Within HSE06+D3, NbOBrI$_2$ [#12] is found to have a calculated band gap of 1.49 eV.